{"compound": "trigonal In3GaTe4", "space_group": "P3m1", "method": "PET-OMat-S+D3(BJ) (machine-learned potential)", "polycrystalline shear modulus in the Voigt-Reuss-Hill approximation [GPa]": 13.63, "modulus of elasticity (Hill average) [GPa]": 34.70, "second-order elastic constant C11 [GPa]": 52.66, "second-order elastic constant C12 [GPa]": 19.87, "second-order elastic constant C13 [GPa]": 12.88, "second-order elastic constant C33 [GPa]": 37.67}
{"compound": "TiMo2Si3Ge3", "space_group": "C2", "system": "+2.4% uniaxial strain along [010]", "method": "mBEEF", "density of electronic states g(E) within roughly 0.2 eV on either side of the Fermi level [states/eV per atom]": 0.349}
{"compound": "trigonal In6GaAlN8", "space_group": "P3m1", "system": "(0001) biaxial strain, ε = +1.2%", "method": "DFT (PBEsol)", "me* [m0]": 0.04}
{"compound": "orthorhombic Ti3Pd4Si4", "space_group": "Immm", "method": "DFT-LDA", "density of electronic states g(E) within roughly 0.4 eV on either side of the Fermi level [states/eV per atom]": 0.609}